Calculations on WZ GaAs (-1.6% uniaxial strain along [1-100]) with HSE06@PBE yield a calculated band gap of 1.08 eV. Experiment gives unstrained GaAs (sphalerite, F-43m) a band gap of 1.42 eV (298 K).
With DFT (LDA), we obtain for Mn2NiGaAl4 (space group Pmmm) a magnetic moment of 0.63 μB per atom.